Relaxed structures from a DFT study of the reaction Si3H8* → SiH3SiH2SiH2* + H* on Si-terminated C54-TiSi2(111) precovered with 5.9 I per nm²

They can include metastable forms and reference structures, such as a clean host or a free molecule. Learned potentials proposed many of the starting structures, and made any amorphous part.

A slab (I8Si48Ti24), relaxed in rev-vdW-DF2 with the first 30 atoms held:
80
Lattice="11.8869 0 0 -3.2621 11.4608 0 0 0 27.5" pbc="T T F"
Si 0.07 2.651 6
Si 6.014 2.651 6
Si 2.945 6.471 6
Si 8.889 6.471 6
Si -0.123 10.292 6
Si 5.82 10.292 6
Si 3.042 1.896 6.934
Si 8.986 1.896 6.934
Si -0.026 5.716 6.934
Si 5.917 5.716 6.934
Si 2.849 9.536 6.934
Si 8.792 9.536 6.934
Ti 5.072 0.384 7.256
Ti 11.016 0.384 7.256
Ti 2.004 4.204 7.256
Ti 7.947 4.204 7.256
Ti -1.065 8.024 7.256
Ti 4.879 8.024 7.256
Ti -0.968 3.448 8.19
Ti 4.975 3.448 8.19
Ti 1.907 7.269 8.19
Ti 7.85 7.269 8.19
Ti -1.162 11.089 8.19
Ti 4.782 11.089 8.19
Si 1.062 1.936 8.512
Si 7.005 1.936 8.512
Si 3.937 5.757 8.512
Si 9.88 5.757 8.512
Si 0.868 9.577 8.512
Si 6.812 9.577 8.512
Si 3.993 1.22 9.44
Si 0.935 5.022 9.431
Si 6.852 5.049 9.428
Si -2.186 8.84 9.433
Si 3.788 8.869 9.434
Si 9.918 1.221 9.461
Si 2.927 3.453 9.686
Si 8.83 3.471 9.719
Si -0.186 7.274 9.708
Si 5.782 7.29 9.738
Si 2.728 11.116 9.732
Si 8.65 11.106 9.696
Si -0.007 2.683 10.537
Si -0.21 10.369 10.498
Si 5.933 2.667 10.585
Si 2.881 6.542 10.574
Si 5.707 10.316 10.595
Si 8.816 6.492 10.658
Ti -1.013 4.956 11.045
Ti 2.013 1.163 11.077
Ti 4.883 4.959 11.088
Ti 1.79 8.817 11.072
Ti 7.739 8.795 11.115
Ti 7.957 1.152 11.153
Ti 1.87 4.171 11.853
Ti 10.95 0.341 11.974
Ti 4.954 0.452 11.982
Ti 7.894 4.246 11.993
Ti -1.157 7.946 12.007
Ti 4.727 8.083 11.99
Si 6.717 6.513 12.137
Si -2.193 10.298 12.139
Si 3.866 2.718 12.157
Si 9.896 2.68 12.218
Si 0.891 6.476 12.238
Si 3.663 10.378 12.158
Si 0.109 10.036 12.846
Si 3.261 6.012 12.913
Si 0.352 2.466 12.953
Si 6.024 2.882 13.14
Si 5.814 10.5 13.167
Si 8.691 6.988 13.255
I 9.151 3.795 14.577
I -0.084 7.153 14.685
I 0.219 0.42 14.756
I 4.123 7.556 14.774
I 1.2 11.292 14.824
I 5.407 3.441 15.589
I 8.051 7.671 15.621
I 5.176 11.024 15.608
